First-principles data

When InAlN2 [P3m1] (-1.5% uniaxial strain along [0001]) is calculated with HSE06@PBE, the calculated band gap is 1.39 eV. Measurements on Al0.5In0.5N (alloy, wurtzite, P63mc) find an optical gap of 2.56 eV (film, sputtered on sapphire, degenerate n-type 10^20-10^21 cm-3, Burstein-Moss shifted).
When TiWGe2Si2 [Amm2] is calculated with r2SCAN, the mean atomic volume is 14.5 Å³/atom.